{"compound": "trigonal K2AlF6(10-10) surface", "space_group": "P-3m1", "system": "9.7 Å film", "method": "HISS", "remark": "doubtful: a missing or small moment may come from starting with too little spin, or none", "density of electronic states g(E) within roughly 0.2 eV on either side of the Fermi level [states/eV per atom]": 0.627}
{"compound": "HgZnS2", "space_group": "Pna21", "system": "(010) surface, 4.0 Å film", "method": "r2SCAN+SOC", "E_vac − E_CBM [eV]": 3.8}
{"compound": "tetragonal Fe3Pd5", "space_group": "P4/mmm", "method": "HSEsol", "magnetic moment [Bohr magnetons per atom]": 1.5}
{"compound": "monoclinic HfZrS4", "space_group": "C2/c", "system": "2D sheet, 1 layer", "method": "r2SCAN+D3(BJ)", "E_vac − E_VBM [eV]": 6.7}
{"compound": "trigonal ScTlGeBr6(11-20) surface", "space_group": "P312", "system": "14.0 Å film", "method": "DFT-LDA", "E_vac − E_VBM [eV]": 6.7}
{"compound": "rhombohedral Fe6Mn2Co", "space_group": "R-3", "method": "MS0", "density of electronic states g(E) within roughly 0.4 eV on either side of the Fermi level [states/eV per atom]": 0.649, "spin polarization near the Fermi level [%]": 16.73, "largest atomic spin magnetic moment [μB]": 2.276}
{"compound": "trigonal Ru3CuAl2(10-10) surface", "space_group": "P-3m1", "system": "14.5 Å film", "method": "r2SCAN+D3(BJ)-ATM", "WF [eV]": 4.7}
{"compound": "rhombohedral VW8Mo4(0001) surface", "space_group": "R-3m", "system": "11.7 Å film", "method": "optPBE-vdW", "density of electronic states g(E) within roughly 0.2 eV on either side of the Fermi level [states/eV per atom]": 0.731}